DFT (LDA) run on NiAs-type TiS finished: density of states within about 0.2 eV of the Fermi level = 0.584 states/eV per atom
MS2 run on monoclinic Cr3Se4 (space group C2/m), -2% uniaxial strain along [010] finished: density of states within about 0.2 eV of the Fermi level = 0.268 states/eV per atom, spin polarisation near the Fermi level = 53.54 %, largest spin moment on one atom = 3.444 μB, energy relative to the unstrained cell = 2.702 meV/atom, uniaxial stress, positive in tension = -2.160 GPa; vs measured: unstrained Cr3Se4 (C2/m): ordered moment 3 μB (for Cr, 4.2 K, Cr II site)
PW91 run on TaSiC2 (space group P3m1) finished: density of states within about 0.2 eV of the Fermi level = 0.500 states/eV per atom, mean Fermi velocity = 3.222 10⁵ m/s
DFT (LDA) run on PbHgSeTe (space group R3m), at 2 GPa finished: density of states within about 0.2 eV of the Fermi level = 0.299 states/eV per atom, mean Fermi velocity = 6.590 10⁵ m/s